| formula | space group | functional | net spin moment [μB/atom] |
|---|---|---|---|
| RaMnO2Br | Cmcm | r²SCAN+U | 0.0 |
| Ba4ZnNb3O12 | Im-3m | r²SCAN | 0.0 |
| Y5Fe2Se2 | Cmcm | r²SCAN | 0.0 |
| Fe5Pt3 | Cmmm | r²SCAN | 2.1 |
| Ce(SO4)(OH) | P2_1/c, monoclinic | r²SCAN+U | 0.1 |
| Ni2CoGe | I4/mmm, tetragonal | r²SCAN | 0.5 |
| SrFeIrAs2 | I-4m2, tetragonal | r²SCAN | 0.0 |
| K4CaMn3F12 | Im-3m | r²SCAN+U | 0.0 |
| VFe6Si5 | Immm, orthorhombic | r²SCAN | 0.0 |
| HgCrBr3 | R-3, rhombohedral | r²SCAN+U+rVV10 | 0.6 |
| TlMn2InBr8 | C2/m, monoclinic | r²SCAN+U+rVV10 | 0.0 |
| Np(PO4)F2 | Pmmn, orthorhombic | r²SCAN+rVV10 | 0.2 |
| K2Ni(CO3)2 | R-3m, rhombohedral | r²SCAN+U | 0.0 |
| KCeVCl6 | P-31c, trigonal | r²SCAN+U+rVV10 | 0.0 |
| lithium manganate(V) (Li3MnO4) | Pmn2_1, orthorhombic | r²SCAN+U | 0.2 |
| Ta4MnNi | I422, tetragonal | r²SCAN | 0.2 |